gaseous SiMe2(OEt), name: ethoxodimethylsilicon; ωB97X-D3(BJ); zero-point energy: 3.946 eV
gaseous AlF3(C2H4), name: (ethylene)trifluoroaluminium; ωB97X-D3(BJ); zero-point energy: 1.678 eV
gaseous Si(NEt2)⁻, triplet, anion of: (diethylamido)silicon; ωB97X-D3(BJ) (remark: a ground state's spin is unsure; more diffuse functions might bind the anion more); zero-point energy: 3.759 eV
gaseous ZrOBr, name: bromooxozirconium; ωB97X-D3(BJ); zero-point energy: 0.090 eV
gaseous Hf(MeCp)(NMe2)2⁺, singlet, cation of: bis(dimethylamido)(methylcyclopentadienyl)hafnium; ωB97X-D3(BJ); zero-point energy: 7.581 eV
gaseous AlMe3(py)⁺, doublet, cation of: trimethyl(pyridine)aluminium; ωB97X-D3(BJ); zero-point energy: 5.386 eV
gaseous c-Si5H10⁺, doublet, cation of: cyclopentasilane; ωB97X-D3(BJ); zero-point energy: 2.328 eV
gaseous RuO2I2⁻, doublet, anion of: diiododioxoruthenium; ωB97X-D3(BJ); zero-point energy: 0.179 eV; lowest harmonic wavenumber: 30 cm-1; highest harmonic wavenumber: 986 cm-1
gaseous Si(allyl)Cl3, name: (allyl)trichlorosilane; ωB97X-D3(BJ); zero-point energy: 2.100 eV
gaseous Se(SiH3)Cl⁺, doublet, cation of: chloro(silyl)selenium; ωB97X-D3(BJ); zero-point energy: 0.734 eV; lowest harmonic wavenumber: 98 cm-1; highest harmonic wavenumber: 2342 cm-1
gaseous Ru(CO)2(PF3)⁺, doublet, cation of: dicarbonyl(trifluorophosphine)ruthenium; ωB97X-D3(BJ); zero-point energy: 0.761 eV
gaseous SnCl4(NMe3), name: tetrachloro(trimethylamine)tin; ωB97X-D3(BJ); zero-point energy: 3.544 eV
gaseous ZnCl(NEtMe)⁻, doublet, anion of: chloro(ethylmethylamido)zinc; ωB97X-D3(BJ); zero-point energy: 2.985 eV
gaseous GeH3Et⁺, doublet, cation of: ethylgermane; ωB97X-D3(BJ); zero-point energy: 2.341 eV
gaseous Rh(CO)(NH3), name: ammine(carbonyl)rhodium; ωB97X-D3(BJ); zero-point energy: 1.255 eV; lowest harmonic wavenumber: 58 cm-1; highest harmonic wavenumber: 3624 cm-1
gaseous Ti(OEt)4⁻, doublet, anion of: tetraethoxotitanium; ωB97X-D3(BJ); zero-point energy: 7.601 eV
gaseous TiCpF, name: (cyclopentadienyl)fluorotitanium; ωB97X-D3(BJ); zero-point energy: 2.332 eV
gaseous SiCl(OEt), name: chloro(ethoxo)silicon; ωB97X-D3(BJ); zero-point energy: 1.994 eV
gaseous W(O)H2⁻, doublet, anion of: dihydridooxotungsten; ωB97X-D3(BJ) (remark: a ground state's spin is unsure); zero-point energy: 0.380 eV
gaseous SiPh(OMe)2, name: dimethoxo(phenyl)silicon; ωB97X-D3(BJ); zero-point energy: 4.831 eV
gaseous TeH(tBu)⁻, doublet, in loosely held pieces, anion of: (tert-butyl)hydridotellurium; ωB97X-D3(BJ); zero-point energy: 3.351 eV
gaseous TaH3⁻, quartet, anion of: tantalum trihydride; ωB97X-D3(BJ); zero-point energy: 0.370 eV
gaseous Hf(OH)4, name: tetrahydroxohafnium; ωB97X-D3(BJ); zero-point energy: 1.313 eV
gaseous GeH2(NMe2), name: (dimethylamido)dihydridogermanium; ωB97X-D3(BJ); zero-point energy: 2.643 eV
gaseous Nb(NH2)5, name: pentaamidoniobium; ωB97X-D3(BJ); zero-point energy: 3.464 eV
gaseous MnH⁻, sextet, anion of: manganese monohydride; ωB97X-D3(BJ); zero-point energy: 0.073 eV; harmonic wavenumber: 1176 cm-1
gaseous GeMe3(vinyl), name: trimethyl(vinyl)germane; ωB97X-D3(BJ); zero-point energy: 4.161 eV
gaseous AlF3(NCMe)⁻, doublet, anion of: (acetonitrile)trifluoroaluminium; ωB97X-D3(BJ); zero-point energy: 1.444 eV
gaseous IrCl(CO)3⁻, doublet, anion of: tricarbonylchloroiridium; ωB97X-D3(BJ); zero-point energy: 0.691 eV; lowest harmonic wavenumber: 31 cm-1; highest harmonic wavenumber: 2096 cm-1
gaseous BMe(OtBu)⁻, singlet, anion of: (tert-butoxo)(methyl)boron; ωB97X-D3(BJ); zero-point energy: 4.454 eV
gaseous GeMe(OH)2⁺, singlet, cation of: dihydroxo(methyl)germanium; ωB97X-D3(BJ); zero-point energy: 1.774 eV
gaseous Si(vinyl)2⁻, doublet, anion of: divinylsilicon; ωB97X-D3(BJ); zero-point energy: 2.240 eV